{"compound": "SiO2(101) (α-cristobalite, single SiOH: 4.9 nm⁻²)", "system": "C atom (in a molecule with no bond to the surface; bonded to 2 H and 2 C; C-C 1.52 Å) of intact adsorbed butanal, surface coverage 0.61 nm⁻²", "method": "r2SCAN+rVV10", "remark": "at best metastable, as a reacted form is lower", "C-H bond distance [Å]": 1.09, "vertical offset Δz from the highest non-H atom of the pre-adsorption surface [Å]": 1.5}
{"compound": "hydroxylated monoclinic HfO2(-111), with 2.3 terminal OH and 2.3 bridging OH per nm²", "system": "C atom (bonded to H, N and C, and to Hf of the surface) of intact adsorbed pyrrole, coverage 0.76 per nm²", "method": "r2SCAN+rVV10", "C-H bond distance [Å]": 1.08, "C-N bond distance [Å]": 1.38, "C–C bond length [Å]": 1.39, "r(C_ads–Hf_surf) [Å]": 2.74, "vertical offset Δz from the highest non-H atom of the pre-adsorption surface [Å]": 1.1}